Computed values

| Crystal | Symmetry | Theory | Result |
|---|---|---|---|
| HfTa(PO₄)₃ | No. 161 | r2SCAN meta-GGA | rms vibrational amplitude of hafnium along a single axis at T = 0 K 0.029 angstrom; rms vibrational amplitude of tantalum along a single axis at T = 0 K 0.027 angstrom; rms vibrational amplitude of phosphorus along a single axis at T = 0 K 0.039 angstrom; rms vibrational amplitude of oxygen along a single axis at T = 0 K 0.063 angstrom |
| AgFeO₄ | No. 2 | r2SCAN+U | rms vibrational amplitude of silver along a single axis at T = 0 K 0.037 angstrom; rms vibrational amplitude of iron along a single axis at T = 0 K 0.040 angstrom; rms vibrational amplitude of oxygen along a single axis at T = 0 K 0.062 angstrom |
| Ba₄LaRu₃O₁₂ | No. 12 | r2SCAN meta-GGA | rms vibrational amplitude of barium along a single axis at T = 0 K 0.040 angstrom; rms vibrational amplitude of lanthanum along a single axis at T = 0 K 0.032 angstrom; rms vibrational amplitude of ruthenium along a single axis at T = 0 K 0.032 angstrom; rms vibrational amplitude of oxygen along a single axis at T = 0 K 0.064 angstrom |
| TlNdS₂ | No. 166 | r2SCAN+rVV10 | rms vibrational amplitude of thallium along a single axis at T = 0 K 0.045 angstrom; rms vibrational amplitude of neodymium along a single axis at T = 0 K 0.037 angstrom; rms vibrational amplitude of sulfur along a single axis at T = 0 K 0.054 angstrom |
| zinc monoarsenide | No. 2 | r2SCAN meta-GGA | rms vibrational amplitude of zinc along a single axis at T = 0 K 0.053 angstrom; rms vibrational amplitude of arsenic along a single axis at T = 0 K 0.044 angstrom |
| Ba₂Cu₂O₅ | No. 33 | r2SCAN meta-GGA | rms vibrational amplitude of barium along a single axis at T = 0 K 0.040 angstrom; rms vibrational amplitude of copper along a single axis at T = 0 K 0.041 angstrom; rms vibrational amplitude of oxygen along a single axis at T = 0 K 0.062 angstrom |
| Zr2Pd2GaBi | I-42d | r2SCAN meta-GGA | rms vibrational amplitude of zirconium along a single axis at T = 0 K 0.036 angstrom; rms vibrational amplitude of palladium along a single axis at T = 0 K 0.035 angstrom; rms vibrational amplitude of gallium along a single axis at T = 0 K 0.042 angstrom; rms vibrational amplitude of bismuth along a single axis at T = 0 K 0.030 angstrom |
| HfTiO4 | P2/c | r2SCAN meta-GGA | rms vibrational amplitude of hafnium along a single axis at T = 0 K 0.028 angstrom; rms vibrational amplitude of titanium along a single axis at T = 0 K 0.037 angstrom; rms vibrational amplitude of oxygen along a single axis at T = 0 K 0.053 angstrom |
| BaNb₈O₁₄ | No. 55 | r2SCAN meta-GGA | rms vibrational amplitude of barium along a single axis at T = 0 K 0.036 angstrom; rms vibrational amplitude of niobium along a single axis at T = 0 K 0.030 angstrom; rms vibrational amplitude of oxygen along a single axis at T = 0 K 0.053 angstrom |
| antiperovskite Y₃InC | - | r2SCAN meta-GGA | rms vibrational amplitude of yttrium along a single axis at T = 0 K 0.040 angstrom; rms vibrational amplitude of indium along a single axis at T = 0 K 0.040 angstrom; rms vibrational amplitude of carbon along a single axis at T = 0 K 0.059 angstrom |
| YAu2Si2 | I4/mmm | r2SCAN meta-GGA | rms vibrational amplitude of yttrium along a single axis at T = 0 K 0.042 angstrom; rms vibrational amplitude of gold along a single axis at T = 0 K 0.037 angstrom; rms vibrational amplitude of silicon along a single axis at T = 0 K 0.050 angstrom |
| K₂LiVO₄ | No. 12 | r2SCAN meta-GGA | rms vibrational amplitude of potassium along a single axis at T = 0 K 0.063 angstrom; rms vibrational amplitude of lithium along a single axis at T = 0 K 0.082 angstrom; rms vibrational amplitude of vanadium along a single axis at T = 0 K 0.041 angstrom; rms vibrational amplitude of oxygen along a single axis at T = 0 K 0.069 angstrom |
| GaMoF6 | R-3 | r2SCAN+U | rms vibrational amplitude of gallium along a single axis at T = 0 K 0.037 angstrom; rms vibrational amplitude of molybdenum along a single axis at T = 0 K 0.034 angstrom; rms vibrational amplitude of fluorine along a single axis at T = 0 K 0.062 angstrom |
| magnesium hydroxyfluoride | No. 62 | r2SCAN meta-GGA | rms vibrational amplitude of magnesium along a single axis at T = 0 K 0.051 angstrom; rms vibrational amplitude of oxygen along a single axis at T = 0 K 0.057 angstrom; rms vibrational amplitude of hydrogen along a single axis at T = 0 K 0.141 angstrom; rms vibrational amplitude of fluorine along a single axis at T = 0 K 0.060 angstrom |
| alpha-AgSbS2 | C2/c | r2SCAN meta-GGA | rms vibrational amplitude of silver along a single axis at T = 0 K 0.057 angstrom; rms vibrational amplitude of antimony along a single axis at T = 0 K 0.044 angstrom; rms vibrational amplitude of sulfur along a single axis at T = 0 K 0.057 angstrom |
| layered perovskite lanthanum dititanate | No. 4 | r2SCAN meta-GGA | rms vibrational amplitude of lanthanum along a single axis at T = 0 K 0.035 angstrom; rms vibrational amplitude of titanium along a single axis at T = 0 K 0.039 angstrom; rms vibrational amplitude of oxygen along a single axis at T = 0 K 0.057 angstrom |